Calculated properties

Mn2FeGe3 (space group Cmmm), neutral Ge vacancy (site 1 of 2), 36-atom cell by HSE06 hybrid DFT (remark: doubtful) => total magnetization of the cell 51.07 μ_B
stannite-type Cu2CdSnS4, Te_Cu center, 1 in 8 by r2SCAN+rVV10 (remark: doubtful: the moment doesn't fit the electron count, so bands are partly filled on this k-mesh) => total magnetization of the cell 0.640 μ_B, highest spin moment of any atom 0.144 μ_B
KVS2O8 (space group R-3), N_O center (4-fold site), 1 in 32 by r2SCAN meta-GGA => total magnetization of the cell 7 μ_B, highest spin moment of any atom 1.627 μ_B
FeSi2 (space group Cmce), Zn_Si center (site 1 of 2), 1 in 16 by r2SCAN meta-GGA => total magnetization of the cell 2 μ_B, highest spin moment of any atom 1.402 μ_B
LaFeO3 (space group Imma), neutral Fe-on-La antisite, 40-atom cell by HSE12 => total magnetization of the cell 45 μ_B, highest spin moment of any atom 4.230 μ_B
2H-ZnS, Cr_Zn center, 25% Cr by WC => total magnetization of the cell 4 μ_B, highest spin moment of any atom 3.279 μ_B
ordered Ga0.625Al0.375P0.625As0.375 (space group P1), neutral V_Ga center (site 3 of 5), 32-atom cell by DFT (PBEsol) (remark: doubtful: the moment doesn't fit the electron count, so bands are partly filled on this k-mesh) => total magnetization of the cell 0.556 μ_B, highest spin moment of any atom 0.079 μ_B
ordered CdSn0.5Si0.5O3 (space group R3), Ga_Sn center, 1 in 4 by r2SCAN meta-GGA => total magnetization of the cell 1 μ_B, highest spin moment of any atom 0.109 μ_B
rhombohedral ScCuO2, Se_Cu center, 1 in 7 by r2SCAN meta-GGA => total magnetization of the cell 1 μ_B, highest spin moment of any atom 0.181 μ_B
Co (space group Fm-3m), Pb_Co center, 1 in 27 by HSE06 hybrid DFT (remark: doubtful) => total magnetization of the cell 47.99 μ_B
FrRbSb3 (space group Fmmm), Sn substituting for Sb (site 1 of 2), 1 in 18 by AM05 (remark: doubtful: the moment doesn't fit the electron count, so bands are partly filled on this k-mesh) => total magnetization of the cell 0.736 μ_B, highest spin moment of any atom 0.108 μ_B
cubic CaSiO3 perovskite (space group Pm-3m), Rh_Si center, 1 in 8 by r2SCAN meta-GGA => total magnetization of the cell 1 μ_B, highest spin moment of any atom 0.441 μ_B
tetragonal SiS2 (space group I-42d), Pd_Si center, 1 in 8 by mTASK => total magnetization of the cell 1.995 μ_B, highest spin moment of any atom 0.648 μ_B
hexagonal perovskite Ba5Nb4O15, Ru_Nb center (6-fold site), 1 in 4 by r2SCAN meta-GGA => total magnetization of the cell 3 μ_B
Li2MnBr4 (space group Amm2) by HSEsol => total magnetization of the cell 20 μ_B, highest spin moment of any atom 4.657 μ_B
SrCu4Sn (space group F-43m), Fe_Cu center, 1 in 16 by DFT (PBEsol) (remark: doubtful: the moment doesn't fit the electron count, so bands are partly filled on this k-mesh) => total magnetization of the cell 3.126 μ_B, highest spin moment of any atom 2.627 μ_B
Li2MgSi (space group F-43m), Pb_Li center (next to 4 Li and 4 Si), 1 in 32 by r2SCAN meta-GGA (remark: doubtful) => total magnetization of the cell 0.250 μ_B, highest spin moment of any atom 0.021 μ_B
KHBr2 (space group I4/mcm), S substituting for Br, 1 in 16 by DFT (PBEsol) => total magnetization of the cell 1 μ_B, highest spin moment of any atom 0.150 μ_B
FeAlF6 (space group P-31c), neutral Al_i center, 48-atom cell by r2SCAN meta-GGA => total magnetization of the cell 27 μ_B, highest spin moment of any atom 4.071 μ_B
Al8P3As4Sb (space group Pm), neutral Sb vacancy, 64-atom cell by DFT (PBEsol) (remark: doubtful: the moment doesn't fit the electron count, so bands are partly filled on this k-mesh) => total magnetization of the cell 0.745 μ_B, highest spin moment of any atom 0.059 μ_B
In2Ga3P3S3 (space group Pm), neutral P vacancy (next to 4 Ga), 33-atom cell by r2SCAN+D4 (remark: doubtful) => total magnetization of the cell 0.333 μ_B, highest spin moment of any atom 0.085 μ_B
KNCO (space group R3m), Si_N center, 1 in 16 by HSE06 hybrid DFT => total magnetization of the cell 1 μ_B, highest spin moment of any atom 0.178 μ_B
CrTi2ZrN4 (space group P4/mmm), neutral N vacancy (next to 4 Ti and 2 Zr), 32-atom cell by HSE12s (remark: doubtful) => total magnetization of the cell 13.36 μ_B
UOS (space group P4/nmm), As_S center, 1 in 8 by optPBE-vdW => total magnetization of the cell 14.53 μ_B, highest spin moment of any atom 1.906 μ_B